Simulation summary

amorphous hafnium oxide with a Ti3Si overlayer | r2SCAN with HSE06 band edges (remark: a learned potential made the glass; doubtful) | hole barrier: 4.27 eV
amorphous zirconia with an Au3Pd overlayer | r2SCAN with HSE06 band edges (remark: a learned potential made the glass; doubtful) | hole barrier: 2.92 eV
amorphous silica with an Au3Co overlayer | r2SCAN with HSE06 band edges (remark: a learned potential made the glass; doubtful) | hole barrier: 4.38 eV
amorphous hafnium silicate with an IrZr overlayer | r2SCAN with HSE06 band edges (remark: a learned potential made the glass; doubtful) | hole barrier: 4.82 eV